First-principles data

According to r2SCAN, an interstitial calcium atom in silicon (Si) (net spin 1 μB at charge +1 and 2 μB at charge 0) (remark: the spin is unsure) has a ΔQ (+1/0) of 0.37 amu^½ Å and a max. atomic displacement, +1/0 of 0.03 Å.
According to HSE06, carbon at the oxygen position in monoclinic hafnium oxide (on the O site with 3 Hf neighbours at a mean 2.08 Å, net spin 0 μB at charge +4 and 1 μB at charge +3, in a metastable form at charge +4) (remark: it has rearranged away from the named sites) has a ΔQ (+4/+3) of 3.01 amu^½ Å and a max. atomic displacement, +4/+3 of 0.20 Å.
According to HSE06, interstitial H atom in the vicinity of the a-Al2O3/a-InGaZn4O7 interface (4.4 Å into the amorphous InGaZn4O7 from interface 2, bonded to 1 O at charge +1, bonded to 1 In + 1 Zn at charge -1) (remark: one site in one model; one charge is only metastable; the glass itself may hold the carrier; its depth differs with its charge; this method missed its lab check; includes rebonding) has a ΔQ (+1/-1) of 8.7 amu^½ Å.
According to HISS, a native silicon interstitial in beta-silicon nitride (net spin 1 μB at charge -3 and 0 μB at charge -4, in a metastable form at charge -4) (remark: an unsure charge correction) has a ΔQ (-3/-4) of 0.93 amu^½ Å and a max. atomic displacement, -3/-4 of 0.06 Å.
According to HISS, ruthenium at the gallium position in gallium nitride (GaN) (net spin 1 μB at charge +2 and 0 μB at charge +1) has a ΔQ (+2/+1) of 1.11 amu^½ Å and a max. atomic displacement, +2/+1 of 0.06 Å.
According to HSE06, palladium at the silicon position in 4H-silicon carbide (on the hexagonal site of Si, net spin 0 μB at charge +2 and 1 μB at charge +1) has a ΔQ (+2/+1) of 0.82 amu^½ Å and a max. atomic displacement, +2/+1 of 0.10 Å.
According to r2SCAN, an interstitial silver atom in α-quartz silica (net spin 1 μB at charge 0 and 0 μB at charge -1, in a metastable form at charge -1) (remark: one charge is never the lowest (negative U)) has a ΔQ (0/-1) of 2.68 amu^½ Å and a max. atomic displacement, 0/-1 of 0.25 Å.
According to HSE06, a near-interface O vacancy in interface model 2 of SiO2 on Si(001) (5.2 Å into the amorphous SiO2 from interface 1, at a site bonded to 2 Si) (remark: one site in one model; one charge is only metastable; this method missed its lab check; includes rebonding) has a ΔQ (+2/0) of 18.7 amu^½ Å.